Computed values

## Zr<sub>6</sub>Al<sub>2</sub>PN (C2/m)
r2SCAN results
cell volume per atom: 19.0 A^3/atom

## chalcopyrite CuGaSe<sub>2</sub>, +1.2% shear, axes [110] and [001]
GLLB-SC results
computed min. direct gap: 1.045 eV
measured: unstrained CuGaSe2 (chalcopyrite, I-42d): band gap 1.67 eV

## MgCdZn<sub>4</sub>Se<sub>6</sub> (P3m1), uniaxial strain ∥ [1-100]: -1.5%
PBEsol results
electron effective mass m*: 0.10 m_0

## CuAuAgSn<sub>2</sub> (P3m1)
HSE06 results
cell volume per atom: 20.6 A^3/atom

## Ti3CoPt2Si3 (P3m1), +1% biaxial strain in the (0001) plane
OFR2 results
mean density of states in a window of roughly ±0.2 eV centred on E<sub>F</sub>: 0.567 states/eV per atom

## SrIr<sub>2</sub>In<sub>9</sub> (P6/mmm)
MACE-MPA-0 (machine-learned potential) results
B<sub>0</sub>: 55 GPa

## Sc<sub>2</sub>S<sub>3</sub> (Fddd), uniaxial strain ∥ [001]: +1.6%
LC-ωPBE results
computed bandgap energy: 6.70 eV
measured: unstrained Sc2S3 (Fddd): band gap 2.78 eV

## Mn<sub>2</sub>AlSi (I4/mmm), alternating spin-up and spin-down (001) planes
RPA@PBEsol results
remark: doubtful: it includes the strain energy of another functional's geometry
total energy relative to the ferromagnetically initialized calculation: -15.63 meV per Mn atom

## CoPtAgAl<sub>3</sub> (I4/mmm), same cell size and shape as CoNiAgAl<sub>3</sub>
LDA results
mean density of states in a window of roughly ±0.4 eV centred on E<sub>F</sub>: 0.437 states/eV per atom
spin polarization near E<sub>F</sub>: -7.02 %
largest local spin magnetic moment μ<sub>spin</sub>: 0.453 μ_B

## Fe5Pt4Ni (Pmmm), +3.6% biaxial strain in the (001) plane
PBEsol results
mean density of states in a window of roughly ±0.2 eV centred on E<sub>F</sub>: 0.705 states/eV per atom
spin polarization near E<sub>F</sub>: -41.08 %
largest local spin magnetic moment μ<sub>spin</sub>: 2.964 μ_B
strain energy per atom: 45.22 meV atom⁻¹
mean biaxial stress (tension positive): 14.51 GPa

## YZrN<sub>2</sub> (P4/mmm)
AM05 results
elastic stiffness coefficient c<sub>13</sub>: 91.01 GPa
elastic stiffness coefficient c<sub>33</sub>: 468.8 GPa
elastic stiffness coefficient c<sub>44</sub>: 144.0 GPa
ν<sub>H</sub>: 0.207
polycrystalline longitudinal sound velocity: 7.959 km/s
polycrystalline shear wave velocity: 4.838 km/s

## KV<sub>2</sub>S<sub>2</sub>O (P4/mmm), under biaxial strain of +0.8% in the (001) plane
PET-OMat-S (machine-learned potential) results
cell volume per atom: 19.4 A^3/atom